The (0 0 1) surface plane of hafnium monoboride [#63] (8.0 Å slab) was studied in HSE06, where its workfunction equals 3.34 eV.
Within HSE06, t-hafnium oxide is found to have a calculated widest band gap in the vicinity of the Fermi level of 6.337 eV and a calculated E_gap (HOMO-LUMO) of 6.337 eV. As measured, HfO2 (phase not stated) has a band gap of 5.8 eV (approximate).